Simulation summary

An ordered monolayer of the carboxylic acid C12H22O2 (R-COOH → RCOO* + H*, R = undec-10-enyl, H* on a surface anion) on bare m-ZrO2(-111) surface (2.25 molecules/nm², 1 per cell) was studied in rev-vdW-DF2 (remark: this kind of calculation missed its lab check; such tilts were far too large), where its θ_tilt of the chains (vs surface normal) equals 69 °.